Task: estimate the r2SCAN ΔSCF on r2SCAN+rVV10 geometries result for a C atom (in C3H10AlN; bonded to 3 H and N; one of 3 alike) of reacted AlH3(NMe3) (split into C3H11AlN (on Ni and Si) and H (on Si)) on clean NiSi(010) surface (indexed in Pnma with b as the shortest axis) (coverage 0.89 × 10¹⁴ cm⁻²) (remark: not checked against measurements; the thin slab distorts; the surface is metastable, as it has a lower form; other products may be lower; the hole is probably overscreened in this small cell).
Answer: core-level C 1s binding-energy shift (relative to C bonded to 3 H and N in gaseous AlH3(NMe3), after adding the adsorbate-free surface's work function) -0.43 eV and final-state (screening) part of the C 1s shift (relative to C bonded to 3 H and N in gaseous AlH3(NMe3), after adding the adsorbate-free surface's work function) -1.64 eV

Q: What does r2SCAN meta-GGA give for a N_i center in ordered Hf0.5Zr0.5O2 (space group Pc, monoclinic) (polar orthorhombic phase, Hf and Zr in alternate (001) planes, charge +3, C1 symmetry, local vibrational mode: the 2nd highest of 2) (remark: may lie within the host's longitudinal optical band)?
A: The share of the mode's kinetic energy (on the defect's N) is 0.60, the share of the mode's kinetic energy (on an O 1.43 Å from the defect's N) is 0.10, the share of the mode's kinetic energy (on an O 1.42 Å from the defect's N, the higher in share of 2 such) is 0.09 and the share of the mode's kinetic energy (on an O 1.42 Å from the defect's N, the lower in share of 2 such) is 0.08.